HSE12s predicts that Fe2Na2OSe2 (100) (I4/mmm) (d_slab = 6.0 Å) (remark: doubtful: it includes the strain energy of another functional's geometry) has a γ_surf of 0.92 J m-2. r2SCAN meta-GGA gives neutral interstitial hydrogen in Ge3Nb8Si3Ti2 (P1) (32-atom cell, μi = μi(pure element)) a defect formation energy of -0.29 eV. r²SCAN+SOC gives Hf substituting for Ti (3-fold site) in Ti3ZnC2 (P63/mmc) (1 in 24) (remark: doubtful: it includes the strain energy of another functional's geometry) a substitution energy E_sub of 0.14 eV. r²SCAN+SOC predicts that zirconium substituting for vanadium in MoNb2V (F-43m) (1-in-8 replacement) has a DOS within ~0.4 eV of EF of 1.187 states/eV per atom. HSE06 hybrid DFT predicts that AlBInSb3 (010) (Imm2) (d_slab = 8.3 Å) has an E_vac − E_VBM of 4.52 eV. HSE06 hybrid DFT gives AgTa8 (I4/mmm) a DOS within ~0.2 eV of EF of 0.640 states/eV per atom. SevenNet-0+D3(BJ) (machine-learned potential) predicts that KRb3Al4As4O2 (P1) has a formation energy of -1.08 eV/atom. r²SCAN+rVV10 gives Al5Co2Ta (100) (I4/mmm) (d_slab = 5.8 Å) a γ_surf of 2.40 J m-2. SevenNet-0 (machine-learned potential) predicts that Al2PdTi3 (100) (Cmmm) (d_slab = 9.5 Å) has a γ_surf of 1.69 J m-2. MEAM (force field) predicts that MnFe2Ni3 (P4/nmm) (remark: without LO-TO splitting) has a highest phonon wavenumber at q = 0 (without LO–TO splitting) of 270 1/cm. r2SCAN meta-GGA gives zinc substituting for boron in B2Ba2O6Sr (R-3m) (1-in-8 replacement) a computed width of the largest electronic gap close to EF of 3.821 eV and a computed E_gap (HOMO-LUMO) of 0.000 eV. AM05 predicts that B2Mn3 (101) (P4/mbm) (d_slab = 5.1 Å) has a net magnetization of 0.82 Bohr magnetons per atom. HSE06 hybrid DFT gives B-type Lu2O3 (100) (d_slab = 11.2 Å) an E_vac − E_CBM of 1.54 eV. In experiments on Lu2O3 (Ia-3), the electron affinity is 2 eV. PET-OMAD-S (machine-learned potential) gives Ag3Ca2Mg (P-3m1) a compression modulus of 45 GPa. GGA-PBEsol gives Pd3Te2 (010) (Ibam) (d_slab = 21.9 Å) a DOS within ~0.2 eV of EF of 0.606 states/eV per atom. GGA-PBEsol gives a neutral lithium-on-sodium antisite defect in F6InLi2Na (R3) (40-atom cell, μi = μi(pure element)) a defect formation energy of -0.14 eV. HSE06 hybrid DFT predicts that BiSn3Te4 (10-10) (R-3m) (d_slab = 4.0 Å) (remark: doubtful: the cells may differ in a second way, such as a distortion that only some of them made, so their differences needn't come from the stated change) has a vacuum work function of 5.06 eV. HSE06 hybrid DFT predicts that Cs2NH5 (Cm) has a volume per atom of 21.4 Å³ per atom. r2SCAN meta-GGA predicts that the (001) surface of Zr8Au (I4/mmm) (4.2 Å film) has a vacuum work function of 3.66 eV. GGA-PBEsol gives AgAl4Cu2 (0001) (R-3m) (d_slab = 15.3 Å) a vacuum work function of 3.98 eV. r2SCAN meta-GGA predicts that Fe substituting for Nb in AlB2-type NbB2 (P6/mmm) (1 in 8) has a cell length a of 3.085 Å, a lattice parameter c of 3.321 Å, an average nearest-neighbor distance at the 12-coordinate dopant site of 2.416 Å and a per-atom volume change ΔV/V0 of -1.063 %. HSE06 hybrid DFT gives nitrogen substituting for oxygen (site 2 of 5) in BiLa2O5 (C2) (1-in-20 replacement) a cell length a of 5.669 Å, a b lattice parameter of 17.09 Å, a lattice parameter c of 5.590 Å, an average nearest-neighbor distance at the 4-coordinate dopant site of 2.433 Å and a per-atom volume change ΔV/V0 of 0.598 %. r2SCAN meta-GGA predicts that the (11-20) surface of SrInAlGe2 (P3m1) (8.7 Å film) has an E_vac − E_VBM of 3.69 eV. GGA-PBEsol gives Mo2TaW2 (R-3m) a softest optical mode frequency at q = 0 (negative if unstable) of 164.8 1/cm.